First-principles data

formula & symmetry & case & method & charge-state transition level (+3/+2) referenced to the VBM [eV] & charge-state transition level (+2/0) referenced to the VBM [eV] & charge-state transition level (0/−2) referenced to the VBM [eV] \\
\hline
θ-Al2O3 & C2/m & N on O's site next to N on O's site & DFT-r2SCAN & 0.17 & 0.66 & 3.06 \\